Calculated properties

* InGaZnO₄ in the amorphous state, In atom (with a share of the trapped electrons; neighbours O at 2.11, 2.13, 2.27 and 2.56 Å; nearest metal In at 2.94 Å; 3.6 Å from the defect) at interstitial H (charge -1; as a hydroxyl; nearest metals Zn at 2.2 Å, Ga at 2.2 Å, Ga at 2.6 Å, Zn at 2.8 Å and In at 3.1 Å): HSE06 ΔSCF on r2SCAN geometries (remark: not checked against measurements; a learned potential made the glass; metals trap two of the electrons, and in HSE06 such forms are almost never as stable as charge +1; includes a lasting rearrangement of the glass; without the cell's charged background, about 0.2 eV higher per unit of positive charge) In 3d BE shift vs. mean In BE of the defect-free film -0.37 eV
* amorphous In-Zn oxide (In:Zn = 1:1), In atom (neighbours O at 2.05, 2.09, 2.14, 2.18 and 2.32 Å; nearest metal Zn at 2.99 Å; 2.54 Å from the defect) at an O vacancy (charge +2; the missing O was bonded to 3 In and 1 Zn; nearest metals Zn at 2.1 Å, In at 2.2 Å, In at 2.5 Å, In at 2.7 Å and Zn at 3.4 Å): HSE06 ΔSCF on r2SCAN geometries (remark: not checked against measurements; a learned potential made the glass; without the cell's charged background, about 0.2 eV higher per unit of positive charge) In 3d BE shift vs. mean In BE of the defect-free film 0.39 eV
* amorphous In-Zn oxide (In:Zn = 1:3), In atom (with a share of the trapped electrons; neighbours O at 2.13, 2.24 and 2.26 Å; nearest metal Zn at 2.66 Å; 2.48 Å from the defect) at interstitial H (charge -1; as a hydroxyl; nearest metals Zn at 2.4 Å, Zn at 2.4 Å, In at 2.5 Å, In at 2.6 Å and Zn at 3.4 Å): r2SCAN ΔSCF (remark: not checked against measurements; a learned potential made the glass; it may ionize in a larger cell; metals trap two of the electrons, and in HSE06 such forms are almost never as stable as charge +1; without the cell's charged background, about 0.2 eV higher per unit of positive charge) In 3d BE shift vs. mean In BE of the defect-free film -0.57 eV
* amorphous multicomponent oxide with In, Ga and Zn cations in a mole ratio of 4:1:1, In atom (neighbours O at 2.05, 2.12, 2.15, 2.15 and 2.19 Å; nearest metal In at 3.03 Å), quenched sample no. 4, free of defects: LAK ΔSCF on r2SCAN geometries (remark: not checked against measurements; a learned potential made the glass) In 3d BE shift vs. mean In BE of the defect-free film 0.07 eV
* amorphous multicomponent oxide with In, Ga and Zn cations in a mole ratio of 4:2:3, In atom (with a share of the trapped electrons; neighbours O at 2.11, 2.18, 2.21 and 2.38 Å; nearest metal Ga at 2.76 Å; 3.03 Å from the defect) at interstitial H (charge -1; as a hydroxyl; nearest metals Zn at 2.7 Å, Ga at 2.7 Å, Zn at 2.7 Å, In at 2.8 Å and In at 3.0 Å): r2SCAN ΔSCF (remark: not checked against measurements; a learned potential made the glass; metals trap two of the electrons, and in HSE06 such forms are almost never as stable as charge +1; includes a lasting rearrangement of the glass; without the cell's charged background, about 0.2 eV higher per unit of positive charge) In 3d BE shift vs. mean In BE of the defect-free film -0.11 eV
* amorphous multicomponent oxide with In, Ga and Zn cations in a mole ratio of 1:2:1, In atom (with a share of the trapped electrons; neighbours O at 2.14, 2.19, 2.41 and 2.44 Å; nearest metal Ga at 2.98 Å; 1.62 Å from the defect) at an O vacancy (charge 0; the missing O was bonded to 1 In and 2 Ga; nearest metals In at 1.6 Å, Ga at 1.7 Å, Ga at 2.9 Å, In at 3.1 Å and Zn at 3.4 Å): HSE06 ΔSCF on r2SCAN geometries (remark: not checked against measurements; a learned potential made the glass; includes a lasting rearrangement of the glass) In 3d BE shift vs. mean In BE of the defect-free film -0.64 eV
* amorphous HfO₂ on an amorphous In₂O₃ substrate, In atom (bonded to 4 O at 2.06 to 2.16 Å; 0.9 Å into the amorphous HfO2 from the interface) in a stack: PBEsol ΔSCF on HSE06 geometries (remark: atoms' shifts narrowly missed their lab check; one small model of the interface; includes this model's interface dipole) ΔBE(In 3d) vs. the amorphous In₂O₃ interior mean 0.29 eV, initial-state In 3d core-level shift with respect to the average line position inside the a-In₂O₃ 0.28 eV, final-state (relaxation) component of the In 3d chemical shift referenced to the mean peak position inside the amorphous In₂O₃ 0.01 eV
* amorphous multicomponent oxide with In, Ga and Zn cations in a mole ratio of 5:1:6, In atom (with a share of the trapped electrons; neighbours O at 2.10, 2.11, 2.23 and 2.25 Å; nearest metal In at 2.88 Å; 2.35 Å from the defect) at an O vacancy holding one H (charge -1; as H on metal; the missing O was bonded to 3 In; nearest metals In at 1.9 Å, In at 2.2 Å, In at 2.4 Å, In at 2.5 Å and Ga at 3.6 Å): LAK ΔSCF on r2SCAN geometries (remark: not checked against measurements; a learned potential made the glass; it may ionize in a larger cell; metals trap two of the electrons, and in HSE06 such forms are almost never as stable as charge +1; includes a lasting rearrangement of the glass; without the cell's charged background, about 0.2 eV higher per unit of positive charge) In 3d BE shift vs. mean In BE of the defect-free film -0.17 eV
* amorphous In2O3, In atom (with a share of the trapped electrons; neighbours O at 2.11, 2.20, 2.21 and 2.22 Å; nearest metal In at 3.11 Å; 1.69 Å from the defect) at an O vacancy (charge 0; the missing O was bonded to 3 In; nearest metals In at 1.7 Å, In at 2.0 Å, In at 2.6 Å, In at 3.8 Å and In at 3.8 Å): r2SCAN ΔSCF (remark: not checked against measurements; a learned potential made the glass; it may ionize in a larger cell) In 3d BE shift vs. mean In BE of the defect-free film -0.25 eV
* amorphous multicomponent oxide with In, Ga and Zn cations in a mole ratio of 2:1:1, In atom (neighbours O at 2.10, 2.12, 2.28, 2.32 and 2.34 Å; H at 1.82 Å; nearest metal In at 3.15 Å; 1.81 Å from the defect) at an O vacancy holding one H (charge -1; as H on metal; the missing O was bonded to 3 In and 1 Ga; nearest metals In at 1.8 Å, In at 2.4 Å, Ga at 2.6 Å, In at 3.5 Å and In at 3.6 Å): LAK ΔSCF on r2SCAN geometries (remark: not checked against measurements; a learned potential made the glass; it may ionize in a larger cell; metals trap two of the electrons, and in HSE06 such forms are almost never as stable as charge +1; includes a lasting rearrangement of the glass; without the cell's charged background, about 0.2 eV higher per unit of positive charge) In 3d BE shift vs. mean In BE of the defect-free film -0.33 eV
* In-Zn-O in the amorphous phase (In:Zn at. ratio 5:1), In atom (with a share of the trapped electrons; neighbours O at 2.12, 2.15, 2.22 and 2.23 Å; nearest metal In at 3.11 Å; 2.85 Å from the defect) at interstitial H (charge -1; as a hydroxyl; nearest metals In at 2.6 Å, In at 2.7 Å, In at 2.8 Å, In at 2.9 Å and In at 2.9 Å): HSE06 ΔSCF on r2SCAN geometries (remark: not checked against measurements; a learned potential made the glass; it may ionize in a larger cell; metals trap two of the electrons, and in HSE06 such forms are almost never as stable as charge +1; includes a lasting rearrangement of the glass; without the cell's charged background, about 0.2 eV higher per unit of positive charge) In 3d BE shift vs. mean In BE of the defect-free film -0.73 eV
* amorphous multicomponent oxide with In, Ga and Zn cations in a mole ratio of 1:3:2, metal with a share of the trapped electrons at an O vacancy (charge 0): r2SCAN ΔSCF (remark: not checked against measurements; a learned potential made the glass) In 3d binding energy minus its mean over In atoms in the defect-free film, highest of 7 sites where the atom in question is In 0.07 eV, 1σ scatter in ΔE_B(In 3d) over 7 sites where the atom is In 0.24 eV, average Zn 2p binding energy shift for 4 sites occupied by Zn, with respect to the Zn average in the defect-free film -0.06 eV, Zn 2p BE shift vs. the defect-free film's Zn mean (lowest of 4 Zn sites) -0.11 eV, Zn 2p binding energy minus its mean over Zn atoms in the defect-free film, highest of 4 sites where the atom in question is Zn 0.04 eV, 1σ scatter in ΔE_B(Zn 2p) over 4 sites where the atom is Zn 0.07 eV
* In-Zn-O in the amorphous phase (In:Zn at. ratio 1:2), In atom (with a share of the trapped electrons; neighbours O at 2.13, 2.14, 2.25 and 2.31 Å; nearest metal In at 3.00 Å; 4.82 Å from the defect) at an O vacancy holding one H (charge -1; as H on metal; the missing O was bonded to 2 In and 2 Zn; nearest metals Zn at 1.9 Å, Zn at 2.0 Å, In at 2.2 Å, In at 2.4 Å and Zn at 3.3 Å): LAK ΔSCF on r2SCAN geometries (remark: not checked against measurements; a learned potential made the glass; it may ionize in a larger cell; metals trap two of the electrons, and in HSE06 such forms are almost never as stable as charge +1; without the cell's charged background, about 0.2 eV higher per unit of positive charge) In 3d BE shift vs. mean In BE of the defect-free film -0.71 eV
* amorphous In-Ga oxide (In:Ga = 3:1), nearest metal to an H on metal at interstitial H (charge -1): LAK ΔSCF on r2SCAN geometries (remark: not checked against measurements; a learned potential made the glass; without the cell's charged background, about 0.2 eV higher per unit of positive charge; some sites aren't minima in HSE06; some sites include a lasting rearrangement of the glass; most sites probably have a lower form) average In 3d binding energy shift for 13 sites occupied by In, with respect to the In average in the defect-free film -0.30 eV, In 3d BE shift vs. the defect-free film's In mean (lowest of 13 In sites) -0.61 eV, In 3d binding energy minus its mean over In atoms in the defect-free film, highest of 13 sites where the atom in question is In 0.10 eV, ΔE_B(In 3d) averaged over the 4 sites with a first coordination shell of 4 O and 1 H, measured from the mean In value in the film without defects -0.04 eV, ΔE_B(In 3d) averaged over the 8 sites with a first coordination shell of 5 O and 1 H, measured from the mean In value in the film without defects -0.44 eV
* amorphous HfO₂ on an amorphous In₃GaZn₂O₈ substrate, In atom (bonded to 6 O at 2.12 to 2.27 Å; 6.6 Å into the amorphous In3GaZn2O8 from the interface) in a stack: PBEsol ΔSCF on HSE06 geometries (remark: atoms' shifts narrowly missed their lab check; one small model of the interface) ΔBE(In 3d) vs. the amorphous In₃GaZn₂O₈ interior mean -0.37 eV, initial-state In 3d core-level shift with respect to the average line position inside the a-In₃GaZn₂O₈ -0.39 eV, final-state (relaxation) component of the In 3d chemical shift referenced to the mean peak position inside the amorphous In₃GaZn₂O₈ 0.02 eV
* amorphous In-Ga oxide (In:Ga = 1:1), In atom (neighbours O at 2.05, 2.06, 2.13, 2.17 and 2.20 Å; nearest metal Ga at 3.07 Å), defect-free, quenched sample 2: LAK ΔSCF on r2SCAN geometries (remark: not checked against measurements; a learned potential made the glass) In 3d BE shift vs. mean In BE of the defect-free film -0.14 eV